DFT results

We ran r2SCAN on LuCo2Sn in Fm-3m and found that its E<sub>form</sub> is -0.28 eV per atom.
When CuS<sub>3</sub>SrTi in Cmcm (double counting: fixed, bands: r2scan, kelvin: 600) is calculated with r2SCAN+DMFT at 600 K with a fixed double counting, the percentage of magnetic-ion-derived states at the poorer edge of the DMFT gap E<sub>g</sub>, reported as 0 if E<sub>g</sub> is zero or set by a wide band is 82 %.
When a (01-13)-oriented surface of Al<sub>6</sub>CuFe<sub>2</sub>Pd<sub>3</sub> in P-3m1 is calculated with PBEsol, the work function is 4.77 eV.
When Co<sub>3</sub>Mg<sub>3</sub>Sc<sub>2</sub> in P4/mmm is calculated with r2SCAN, the net magnetic moment μ is 0.00 Bohr magnetons per atom.
We ran r2SCAN on Cu<sub>2</sub>O<sub>6</sub>RuW in R-3 and found that its E<sub>form</sub> is -1.32 eV per atom.
When C<sub>3</sub>Ta<sub>5</sub> in C2/m is calculated with r2SCAN, the density is 14.83 g cm⁻³, the energy above the convex hull of competing phases is 0 meV/atom, the atomisation energy per atom is 8.53 eV per atom and the density of states at the Fermi level is 0.27 per eV per atom.
When Al<sub>2</sub>O<sub>6</sub>W in P-31m is calculated with r2SCAN+U, the net magnetic moment μ is 0.00 Bohr magnetons per atom.
When CuFeHf<sub>2</sub>O<sub>6</sub> in P-1 is calculated with r2SCAN+U, the E<sub>form</sub> is -2.77 eV per atom.
We ran r2SCAN on MgVCrCuZnSn in Cmcm and found that its volume is 16.6 Å3/atom.
We ran r2SCAN on PtMoO5 in P21/c and found that its density is 7.90 g cm⁻³, its energy above the convex hull of competing phases is 55 meV/atom and its atomisation energy per atom is 5.02 eV per atom.
We ran r2SCAN+DMFT at 600 K with a fixed double counting on C<sub>6</sub>FeN<sub>2</sub>Ti<sub>7</sub> in Fm-3m (double counting: fixed, bands: r2scan, kelvin: 600) and found that its percentage of magnetic-ion-derived states at the poorer edge of the DMFT gap E<sub>g</sub>, reported as 0 if E<sub>g</sub> is zero or set by a wide band is 0.00 %.
When molybdenum(V) oxide (Mo<sub>2</sub>O<sub>5</sub>) in P-1 is calculated with r2SCAN+U, the computed minimum direct energy gap is 1.27 eV.
When Ge<sub>3</sub>MoP<sub>5</sub> in P-1 is calculated with r2SCAN, the net magnetic moment μ is 0.00 Bohr magnetons per atom.
When a (010)-oriented surface of CuMnO<sub>4</sub>V in Pnma is calculated with r2SCAN+U+rVV10, the E<sub>vac</sub> − E<sub>VBM</sub> is 5.28 eV.
We ran r2SCAN on K24Al2Si2Sb6P6Te in P-3 and found that its shear modulus is 8 GPa and its Young's modulus is 20 GPa.
When BaGa<sub>3</sub>La<sub>5</sub> in P2<sub>1</sub>/c is calculated with r2SCAN, the E<sub>form</sub> is -0.46 eV per atom.